Simulation summary

| formula | case | functional | remark | quadrupole coupling C_Q of ¹⁷O [MHz] |
|---|---|---|---|---|
| a-InGaZnO$_{4}$ model prepared by cooling at 3 K/ps | O atom (bonded to 2 In, 1 Ga and 1 Zn at 1.95 to 2.29 Å), quenched sample no. 7, free of defects | LAK on r²SCAN geometries | such values missed their lab check; a learned potential made the glass | -1.81 |
| a-In-Zn-O (cation ratio In:Zn = 1:1) | O atom (bonded to 4 In; 3.84 Å from the defect) at an O vacancy holding one H (charge +1; as H on metal; the missing O was bonded to 4 In; nearest metals In at 2.1 Å, In at 2.2 Å, In at 2.8 Å, Zn at 3.2 Å and In at 3.2 Å) | HSE06 on r²SCAN geometries | such values missed their lab check; a learned potential made the glass; includes a lasting rearrangement of the glass | 2.91 |